PBEsol+DMFT run on Cu3NiTe4 (P-43m) finished: largest lasting magnetic moment of any d shell in the paramagnetic regime = 0.165 Bohr magnetons, maximum instantaneous local moment of a d shell = 1.029 Bohr magnetons
MACE-MPA-0 (machine-learned potential) run on Ta2MnRu (P4/mmm) finished: lowest optical-branch frequency at the BZ center (negative for an imaginary mode) = 91.28 cm⁻¹
WC run on BaHfAu2Ga2 (P-6m2), (11-20)-oriented surface, slab thickness = 6.7 Å finished: D(E) averaged from about 0.2 eV below to about 0.2 eV above E_F = 0.497 states/eV per atom
RS-DDH run on Mg5NiO6 (C2/m), neutral vacancy on the O sublattice (site 2 of 2), 36-atom host supercell finished: computed HOMO-LUMO gap = 2.869 eV, total magnetic moment per cell = 6 Bohr magnetons, maximum atom-resolved spin moment = 1.702 Bohr magnetons
HSE06 hybrid DFT run on La3CoBi (R-3m), Al substituting for Co, 1 in 7 finished: substitution energy = 1.32 eV
SG4 run on ZrCoSi (Pnma), (001)-oriented surface, slab thickness = 17.6 Å finished: computed band-gap energy = 0.00 eV
r²SCAN+rVV10 run on TaNi6Ga (P-6m2), neutral O in an interstitial position, pure-element reservoirs, 24-atom supercell finished: formation energy E_f = -0.46 eV
DFT-LDA run on InGa2P3 (P2), neutral Ga-on-P antisite (next to 2 Ga and 2 In), pure-element reservoirs, 24-atom supercell (remark: doubtful: it includes the strain energy of another functional's geometry) finished: formation energy E_f = 1.83 eV
HSE06 hybrid DFT run on KCdCl3 (Imma), substitutional O on the Cl site (4-fold site), sublattice concentration 1/18 finished: substitution energy = 2.14 eV
r²SCAN+SOC run on ordered IrIn0.5Ga0.5 (P4/mmm), (110)-oriented surface, slab thickness = 8.4 Å finished: work function = 4.83 eV
r2SCAN meta-GGA run on Ba2As (Fm-3m), neutral vacancy on the Ba sublattice, 24-atom host supercell, As-rich regime finished: formation energy E_f = -0.88 eV
HSE06 hybrid DFT run on YAgSnTe3 (P2_1/m), (001)-oriented surface, slab thickness = 9.4 Å finished: computed lowest direct bandgap = 1.986 eV
PBEsol+SOC run on ordered MgIn0.5Al1.5O4 (C2/m), neutral vacancy on the Al sublattice (4-fold site), 28-atom host supercell finished: total magnetic moment per cell = 3 Bohr magnetons, maximum atom-resolved spin moment = 0.700 Bohr magnetons, maximum on-site orbital magnetic moment (absolute value) = 0.002 Bohr magnetons
r²SCAN+rVV10 run on CdSn7O8 (Amm2), neutral vacancy on the Sn sublattice (site 5 of 5), pure-element reservoirs, 32-atom supercell (remark: doubtful: it includes the strain energy of another functional's geometry) finished: formation energy E_f = 3.75 eV
PBEsol+DMFT run on Bi2O2Se (I4/mmm), substitutional Ru on the Bi site, 6.25% Ru doping finished: largest lasting magnetic moment of any d shell in the paramagnetic regime = 4.447 Bohr magnetons, maximum instantaneous local moment of a d shell = 4.499 Bohr magnetons
DD-r²SCANH run on ZnSnO3 (R-3c) finished: median energy of optical transitions = 11.47 eV
mBEEF run on Ba3SrNb2O9 (P-3m1), Lu substituting for Ba (12-fold site), 1 in 9 finished: computed widest band gap in the vicinity of the Fermi level = 3.168 eV, computed HOMO-LUMO gap = 0.000 eV
BEEF-vdW run on YZr3Cu2 (P4mm) finished: D(E) averaged from about 0.4 eV below to about 0.4 eV above E_F = 0.881 states/eV per atom
r²SCAN-L run on V7Ru (Im-3m), neutral Ru-on-vanadium antisite (next to 2 Ru and 6 V), 32-atom host supercell, Ru-rich regime (remark: doubtful: it includes the strain energy of another functional's geometry) finished: formation energy E_f = -0.94 eV
r²SCAN+D3(BJ) run on Cu11Ga3 (Pm) finished: D(E) averaged from about 0.4 eV below to about 0.4 eV above E_F = 0.279 states/eV per atom
N12 run on KTe (P6_3/mmc), (11-20)-oriented surface, slab thickness = 11.1 Å (remark: doubtful: it includes the strain energy of another functional's geometry) finished: surface energy per unit area = 0.19 J m⁻²
LAK run on MgHg3S4 (P-4m2) finished: computed band-gap energy = 0.79 eV
HSE06 hybrid DFT run on CaBi2O4 (C2/m), (001)-oriented surface, slab thickness = 18.3 Å finished: E_vac − E_VBM = 6.27 eV
r2SCAN meta-GGA run on Ta5WAl2C4 (P-3m1) finished: D(E) averaged from about 0.4 eV below to about 0.4 eV above E_F = 0.297 states/eV per atom